We ran RPBE on r²SCAN+rVV10 geometries on FE Hf$_{0.5}$Zr$_{0.5}$O$_{2}$(111) (Pca2_1) between (111)-oriented rhodium plates with no voltage across them (6 cation planes thick, ordered alloy, fcc Rh strained to fit the film, abrupt single-domain model, polarization counted from cubic fluorite, with 1/2 O added for each outermost cation at its top interface, polarized toward the top interface) (remark: not checked against measurements; includes any change in the interface's reconstruction) and found that its energy change from the stoichiometric interface (relative to O2 at 0 K, uncorrected) is -1.77 eV per O added.

We ran LDA on r²SCAN+rVV10 geometries on an orthorhombic (Pca2_1) Hf$_{0.5}$Zr$_{0.5}$O$_{2}$(001) ferroelectric capacitor with O-terminated RuO$_{2}$(100) electrodes at zero bias (8 cation planes thick, ordered alloy, rutile RuO2 strained to fit the film, abrupt single-domain model, polarization counted from cubic fluorite, with 1/2 O added for each outermost cation at its top interface, polarized toward the top interface) (remark: not checked against measurements; the reference film became distorted at an interface; includes any change in the interface's reconstruction) and found that its energy change from the stoichiometric interface (relative to O2 at 0 K, uncorrected) is -1.01 eV per O added.